DFT results

Within DFT (r2SCAN), a (0001)-oriented surface of V4Mo (space group #166) (d_slab = 8.7 Å) is found to have an average nearest-neighbor distance of 2.427 Å, a film thickness (nucleus to nucleus) of 7.244 Å and a shortest interatomic distance of 2.330 Å.
Within GAM, Cl substituting for Te (site 3 of 8) in Cd7ZnTe8 (space group P3m1) (1 in 24) (remark: doubtful: it includes the strain energy of another functional's geometry) is found to have a substitution energy of -0.19 eV.